PBEsol (partly with r²SCAN force constants) + T-matrix and Boltzmann transport predicts that V on Al's site in wurtzite AlN (P63mc) (neutral, 2 unpaired electrons, 1e20 defects/cm³) (remark: the same calculation in r2SCAN missed its lab check; leaves out scattering by the defect's spin or reorientation) has an average inverse relaxation time for phonon-defect scattering at 2 THz (mass term only) of 0.12 ns⁻¹, an average inverse relaxation time for phonon-defect scattering at 3 THz (mass term only) of 0.70 ns⁻¹, an average inverse relaxation time for phonon-defect scattering at 4 THz (mass term only) of 2.9 ns⁻¹, an average inverse relaxation time for phonon-defect scattering at 6 THz (mass term only) of 43 ns⁻¹, an average inverse relaxation time for phonon-defect scattering at 8 THz (mass term only) of 40 ns⁻¹ and an average inverse relaxation time for phonon-defect scattering at 12 THz (mass term only) of 32 ns⁻¹.

HSE06 (partly with r²SCAN force constants) + T-matrix and Boltzmann transport predicts that Al-site Sn (Sn(Al)) in α-aluminum oxide (R-3c, no. 167) (1E20 defects/cc, defect charge -1, free-carrier scattering off) (remark: the same calculation in r2SCAN missed its lab check on dopants that give free carriers) has an average inverse relaxation time for phonon-defect scattering at 2 THz (mass term only) of 1.2 ns⁻¹, an average inverse relaxation time for phonon-defect scattering at 3 THz (mass term only) of 11 ns⁻¹, an average inverse relaxation time for phonon-defect scattering at 4 THz (mass term only) of 99 ns⁻¹, an average inverse relaxation time for phonon-defect scattering at 6 THz (mass term only) of 140 ns⁻¹, an average inverse relaxation time for phonon-defect scattering at 8 THz (mass term only) of 76 ns⁻¹ and an average inverse relaxation time for phonon-defect scattering at 12 THz (mass term only) of 41 ns⁻¹.

PBEsol (partly with r²SCAN force constants) + T-matrix and Boltzmann transport gives Si-site Zr (Zr(Si)) in zincblende silicon carbide (neutral, defect concentration 1 × 10²⁰ cm⁻³) (remark: the same calculation in r2SCAN missed its lab check; from a small supercell, whose images affect the defect strongly) an average inverse relaxation time for phonon-defect scattering at 2 THz (mass term only) of 0.47 ns⁻¹, an average inverse relaxation time for phonon-defect scattering at 3 THz (mass term only) of 3.4 ns⁻¹, an average inverse relaxation time for phonon-defect scattering at 4 THz (mass term only) of 20 ns⁻¹, an average inverse relaxation time for phonon-defect scattering at 6 THz (mass term only) of 280 ns⁻¹, an average inverse relaxation time for phonon-defect scattering at 8 THz (mass term only) of 84 ns⁻¹ and an average inverse relaxation time for phonon-defect scattering at 12 THz (mass term only) of 56 ns⁻¹.

HSE06 (partly with r²SCAN force constants) + T-matrix and Boltzmann transport predicts that a substitutional Cl impurity (Cl(C)) in diamond (carbon) (1 × 10²⁰ cm⁻³ defects in the +2 charge state, 1 unpaired electron each, excluding scattering by free carriers) (remark: the same calculation in r2SCAN missed its lab check on dopants that give free carriers; leaves out scattering by the defect's spin or reorientation; from a small supercell, whose images affect the defect strongly; the force constants are rough) has an average inverse relaxation time for phonon-defect scattering at 4 THz (mass term only) of 0.17 ns⁻¹, an average inverse relaxation time for phonon-defect scattering at 6 THz (mass term only) of 1.1 ns⁻¹, an average inverse relaxation time for phonon-defect scattering at 8 THz (mass term only) of 4.6 ns⁻¹, an average inverse relaxation time for phonon-defect scattering at 12 THz (mass term only) of 73 ns⁻¹, an average inverse relaxation time for phonon-defect scattering at 16 THz (mass term only) of 140 ns⁻¹ and an average inverse relaxation time for phonon-defect scattering at 24 THz (mass term only) of 67 ns⁻¹.

HSE06 (partly with r²SCAN force constants) + T-matrix and Boltzmann transport gives As-site N (N(As)) in zincblende boron arsenide (neutral, defect concentration 1 × 10²⁰ cm⁻³) (remark: the same calculation in r2SCAN missed its lab check) an average inverse relaxation time for phonon-defect scattering at 1.5 THz (mass term only) of 0.13 ns⁻¹, an average inverse relaxation time for phonon-defect scattering at 2 THz (mass term only) of 0.40 ns⁻¹, an average inverse relaxation time for phonon-defect scattering at 3 THz (mass term only) of 1.9 ns⁻¹, an average inverse relaxation time for phonon-defect scattering at 4 THz (mass term only) of 6.4 ns⁻¹, an average inverse relaxation time for phonon-defect scattering at 6 THz (mass term only) of 36 ns⁻¹ and an average inverse relaxation time for phonon-defect scattering at 8 THz (mass term only) of 65 ns⁻¹.

PBEsol (partly with r²SCAN force constants) + T-matrix and Boltzmann transport gives Bi on Ge's site in zinc-blende GeSi (F-43m) (ordered model, charge +1, no free-carrier scattering, 1e20 defects/cm³) (remark: the same calculation in r2SCAN missed its lab check on dopants that give free carriers; the real, disordered material conducts heat much less well) an average inverse relaxation time for phonon-defect scattering at 0.5 THz (mass term only) of 0.046 ns⁻¹, an average inverse relaxation time for phonon-defect scattering at 1 THz (mass term only) of 1.1 ns⁻¹, an average inverse relaxation time for phonon-defect scattering at 1.5 THz (mass term only) of 15 ns⁻¹, an average inverse relaxation time for phonon-defect scattering at 2 THz (mass term only) of 170 ns⁻¹, an average inverse relaxation time for phonon-defect scattering at 3 THz (mass term only) of 33 ns⁻¹ and an average inverse relaxation time for phonon-defect scattering at 4 THz (mass term only) of 35 ns⁻¹.

PBEsol (partly with r²SCAN force constants) + T-matrix and Boltzmann transport predicts that Zn-site Mo (Mo(Zn)) in zinc oxide (ZnO) (1E20 defects/cc, defect charge +4, free-carrier scattering off) (remark: the same calculation in r2SCAN missed its lab check on dopants that give free carriers; the change in the bonds probably reaches beyond the atoms calculated; the longest shear waves are probably too slow; rough, as a distortion around the defect is nearly unstable) has an average inverse relaxation time for phonon-defect scattering at 0.5 THz (mass term only) of 0.0028 ns⁻¹ and an average inverse relaxation time for phonon-defect scattering at 1 THz (mass term only) of 0.047 ns⁻¹.

PBEsol (partly with r²SCAN force constants) + T-matrix and Boltzmann transport gives Ga-site Hf (Hf(Ga)) in gallium arsenide (GaAs) (1E20 defects/cc, defect charge +1, free-carrier scattering off) (remark: the same calculation in r2SCAN missed its lab check on dopants that give free carriers; from a small supercell, whose images affect the defect strongly) an average inverse relaxation time for phonon-defect scattering at 0.5 THz (mass term only) of 0.037 ns⁻¹, an average inverse relaxation time for phonon-defect scattering at 1 THz (mass term only) of 1.1 ns⁻¹, an average inverse relaxation time for phonon-defect scattering at 1.5 THz (mass term only) of 32 ns⁻¹, an average inverse relaxation time for phonon-defect scattering at 2 THz (mass term only) of 39 ns⁻¹, an average inverse relaxation time for phonon-defect scattering at 3 THz (mass term only) of 20 ns⁻¹ and an average inverse relaxation time for phonon-defect scattering at 4 THz (mass term only) of 11 ns⁻¹.

HSE06 (partly with r²SCAN force constants) + T-matrix and Boltzmann transport predicts that Mg-site Nb (Nb(Mg)) in magnesium oxide (MgO) (1E20 defects/cc, defect charge +3, free-carrier scattering off) (remark: the same calculation in r2SCAN missed its lab check on dopants that give free carriers) has an average inverse relaxation time for phonon-defect scattering at 2 THz (mass term only) of 1.0 ns⁻¹, an average inverse relaxation time for phonon-defect scattering at 3 THz (mass term only) of 9.8 ns⁻¹, an average inverse relaxation time for phonon-defect scattering at 4 THz (mass term only) of 100 ns⁻¹, an average inverse relaxation time for phonon-defect scattering at 6 THz (mass term only) of 100 ns⁻¹, an average inverse relaxation time for phonon-defect scattering at 8 THz (mass term only) of 31 ns⁻¹ and an average inverse relaxation time for phonon-defect scattering at 12 THz (mass term only) of 20 ns⁻¹.

HSE06 (partly with r²SCAN force constants) + T-matrix and Boltzmann transport predicts that N on O's site in beta-Ga2O3 (C2/m) (threefold (two tetrahedral Ga neighbors) O site, neutral, 1 unpaired electron, 1e20 defects/cm³) (remark: the same calculation in r2SCAN missed its lab check; leaves out scattering by the defect's spin or reorientation) has an average inverse relaxation time for phonon-defect scattering at 1.5 THz (mass term only) of 0.00029 ns⁻¹, an average inverse relaxation time for phonon-defect scattering at 2 THz (mass term only) of 0.0010 ns⁻¹, an average inverse relaxation time for phonon-defect scattering at 3 THz (mass term only) of 0.0042 ns⁻¹, an average inverse relaxation time for phonon-defect scattering at 4 THz (mass term only) of 0.015 ns⁻¹ and an average inverse relaxation time for phonon-defect scattering at 6 THz (mass term only) of 0.34 ns⁻¹.

r²SCAN + T-matrix and Boltzmann transport predicts that V on Ga's site in zinc-blende GaP (F-43m) (neutral, 2 unpaired electrons, 1e20 defects/cm³) (remark: this method missed its lab check; leaves out scattering by the defect's spin or reorientation) has an average inverse relaxation time for phonon-defect scattering at 0.5 THz (mass term only) of 0.00066 ns⁻¹, an average inverse relaxation time for phonon-defect scattering at 1 THz (mass term only) of 0.012 ns⁻¹, an average inverse relaxation time for phonon-defect scattering at 1.5 THz (mass term only) of 0.070 ns⁻¹, an average inverse relaxation time for phonon-defect scattering at 2 THz (mass term only) of 0.30 ns⁻¹ and an average inverse relaxation time for phonon-defect scattering at 3 THz (mass term only) of 4.3 ns⁻¹.

r²SCAN + T-matrix and Boltzmann transport predicts that Ga-site Ca (Ca(Ga)) in gallium nitride (GaN) (1E20 defects/cc, defect charge -1, free-carrier scattering off) (remark: this method missed its lab check on dopants that give free carriers) has an average inverse relaxation time for phonon-defect scattering at 1 THz (mass term only) of 0.0080 ns⁻¹, an average inverse relaxation time for phonon-defect scattering at 1.5 THz (mass term only) of 0.041 ns⁻¹, an average inverse relaxation time for phonon-defect scattering at 2 THz (mass term only) of 0.13 ns⁻¹, an average inverse relaxation time for phonon-defect scattering at 3 THz (mass term only) of 0.69 ns⁻¹, an average inverse relaxation time for phonon-defect scattering at 4 THz (mass term only) of 2.8 ns⁻¹ and an average inverse relaxation time for phonon-defect scattering at 6 THz (mass term only) of 23 ns⁻¹.